compound	system	method	remark	result
amorphous SiO2 with 4.1 OH per nm²	surface O atom (bonded to Si, and to Hf of the adsorbate; 0.4 Å below the adsorbate-free surface's top heavy atom) beside the adsorbed product of the step O-H* + O-Hf(NEtMe)3* → (O)2Hf(NEtMe)2* + HNEtMe (earlier: Hf(NEtMe)4 binds at O-H and loses NEtMe as HNEtMe), coverage 0.69 per nm²	r2SCAN ΔSCF on r2SCAN+rVV10 geometries	its lab check passed, but had no case like this; one small patch, and a learned potential made the glass; the surface is metastable, as it has a lower form; the product may have lower forms	O 1s binding energy (referenced to the vacuum level of the adsorbate-free surface, calibrated to one measured line) 536.80 eV; O 1s BE shift from the substrate signal -1.41 eV; O 1s core-level shift excluding final-state screening, relative to the same line of the substrate -0.84 eV; core-hole screening contribution to the O 1s BE shift relative to the substrate signal -0.57 eV
hydroxyl-covered monoclinic HfO2(001) with a bridging OH density of 7.6 × 10¹⁴ cm⁻²	surface O atom (bonded to H and 2 Hf, and to Hf of the adsorbate; 0.3 Å above the adsorbate-free surface's top heavy atom) beside reacted Hf(NMe2)4 (turned into C8H25HfN4 (with H from the slab, on Hf and O)), surface concentration Γ = 0.95 nm⁻²	PBEsol ΔSCF on r2SCAN+rVV10 geometries	its lab check passed, but had no case like this; other products may be lower	O 1s binding energy (referenced to the vacuum level of the adsorbate-free surface, calibrated to one measured line) 536.82 eV; O 1s BE shift from the substrate signal 1.41 eV